Calculated properties

InTlKBr3 [Imm2]
functional: DFT-LDA
mixing energy relative to KTl2Br3 and KIn2Br3 in the Immm structure: 0.035 meV per atom

Sn5Si2C [P3m1], P = 4 GPa
functional: optB86b-vdW
mean atomic volume: 24.9 Å3/atom

Ir2ZnGe [Fm-3m]
functional: rev-vdW-DF2
formation enthalpy: -0.17 eV per atom

LiAlS2 [P-4m2]
functional: GAM
formation enthalpy: -0.88 eV per atom

BaSrSSe [R3m]
functional: r2SCAN meta-GGA
mean atomic volume: 32.0 Å3/atom

Al2ZnSc3 [P4/mmm], (110) plane strained biaxially by +3%, remaining dimensions unchanged
functional: HSEsol
remark: without LO-TO splitting
highest Γ-point phonon frequency: 272 1/cm

elpasolite ScKCs2Cl6
functional: MACE-MPA-0 (machine-learned potential)
mean atomic volume: 34.0 Å3/atom

Sc2C3N6 [C2/m]
functional: GGA-PBEsol
remark: without LO-TO splitting
highest Γ-point phonon frequency: 2105 1/cm

Hg5SSe2Te2 [R3m]
functional: r2SCAN meta-GGA
formation enthalpy: -0.20 eV per atom

W3MoS2Se6 [P3m1]
functional: PET-OMat-S+D3(BJ) (machine-learned potential)
mean atomic volume: 19.3 Å3/atom

In2Ba [P6/mmm]
functional: MS-B86bl
average DOS within approximately ±0.2 eV of the Fermi level: 0.650 states/eV per atom
Fermi-surface average of v_F: 3.959 10⁵ m/s

AlMg2AgS4 [I-42m]
functional: PET-MAD-S 1.6 (machine-learned potential)
elastic stiffness c44: 29.11 GPa
Poisson's ratio from the Hill-averaged bulk and shear moduli: 0.351
v_L (polycrystal): 5.546 km s⁻¹
isotropic aggregate V_S: 2.655 km s⁻¹
Debye temperature from elastic constants: 317.2 K

AuPdCa2 [Fm-3m], (110) plane strained biaxially by +1%, remaining dimensions unchanged
functional: PET-OMat-S (machine-learned potential)
softest optical mode frequency at q = 0 (negative if unstable): 42.09 1/cm

Nb2NaLiS6 [Pmm2]
functional: HSE06 hybrid DFT
calculated E_g: 0.98 eV

ScBiOS2 [Ima2]
functional: GGA-PBEsol
formation enthalpy: -1.55 eV per atom

Al2SeS [R3m]
functional: PET-MAD-S 1.6+D3(BJ) (machine-learned potential)
softest optical mode frequency at q = 0 (negative if unstable): 79.14 1/cm

Sn2ZrS5Se [Cm]
functional: DSH
calculated minimum direct energy gap: 1.733 eV

InPO4 (indium(III) phosphate) [C2221]
functional: GGA-PBEsol
total (electronic + ionic) dielectric constant: 5.7

AuBa4LiC2O10 [I-42m]
functional: HSE06 hybrid DFT
electron effective mass: 1.69 m0

Ga2Rb2SiGe [P-6m2]
functional: MACE-MPA-0 (machine-learned potential)
softest optical mode frequency at q = 0 (negative if unstable): 46.59 1/cm

Al3Si [Pm-3m]
functional: GGA-PBEsol
total EPC strength λ: 0.793
300 K electron mean free path: 10.09 nm

Ni2ZrSi2 [I4/mmm], (110) plane strained biaxially by -2.25%, remaining dimensions unchanged
functional: HSE12s
softest optical mode frequency at q = 0 (negative if unstable): 186.6 1/cm

AlPOSe3 [P1]
functional: MACE-MPA-0+D3(BJ) (machine-learned potential)
shear modulus (VRH average): 14.59 GPa
E_Hill: 36.90 GPa
Poisson's ratio from the Hill-averaged bulk and shear moduli: 0.265
v_L (polycrystal): 3.506 km s⁻¹
isotropic aggregate V_S: 1.984 km s⁻¹
Debye temperature from elastic constants: 230.3 K

ZrScGe2As2 [P4mm]
functional: HSE06 hybrid DFT
average DOS within approximately ±0.2 eV of the Fermi level: 0.348 states/eV per atom